Computed values

[r2SCAN meta-GGA] WSi2 (I4/mmm), interstitial Ru: QTAIM atomic charge q(Ru) = -2.77 e, Ru site moment, m(Ru) = 0.0 μ_B, relaxation volume = 26.5 Å^3, d_min(Ru-Si) = 2.14 Å, d_min(Ru-W) = 2.66 Å
[TASK] Ni3Mg2P (R-3m, rhombohedral) (remark: not checked against measurements): (ρ₀λ)_a, constant mean free path = 16.1 ×10⁻¹⁶ Ω m², resistivity–mean free path product for transport along c, constant-λ approximation = 6.22 ×10⁻¹⁶ Ω m², product of bulk resistivity and electron mean free path, averaged over current directions, with constant mean free path = 10.5 ×10⁻¹⁶ Ω m²
[B3LYP-D4/C-PCM] first transition state in the aqueous cleavage of the Si-O bond of SiF3-OSi(OH)3 (a cluster model of SiO2) by two HF, 3 further explicit waters, etchant at 1 mol/L, its parts already together, associative path; at this point: Si-F forms and H transfer: Si–O(leaving group) distance = 1.592 Å, magnitude of the imaginary vibrational frequency = 109 cm-1, incipient Si–F bond length = 2.329 Å, angle between the forming bond and the leaving-group bond = 82 deg
[optB88-vdW on rev-vdW-DF2 geometries] clean W(110), ordered monolayer of the carboxylic acid C13H26O2 (R-COOH → RCOO* + ½ H2, R = dodecyl), 3.54 molecules per square nanometre, with 1 in the computational cell (remark: not checked against measurements; noisy by about 0.05 eV): substrate work function before coating = 5.06 eV